RPBE on r²SCAN geometries gives Os in solid solution in hexagonal NbN (niobium nitride) (space group P-6m2) (chemical-potential range limited by precipitation of the pure elements or by vacancies forming spontaneously, without other compounds as competing phases) (remark: not checked against measurements) an equilibrium interstitial diffusion activation energy Q in the Nb-rich limit, measured from its lowest-energy site of 8.14 eV and an equilibrium interstitial diffusion activation energy Q in the N-rich limit, measured from its lowest-energy site of 10.05 eV. PBEsol on HSE06 geometries gives a C-on-B substitution next to the H interstitial in h-boron nitride (expt. lattice, charge state +1, total spin 1/2, point group ≈ C3v) (remark: this charge is never the stable one) a total spin population on the B atoms of 0.06 electrons, a total spin population on the C atoms of 0.05 electrons, a total spin population on the H atoms of 0.15 electrons and a total spin population on the N atoms of 0.74 electrons.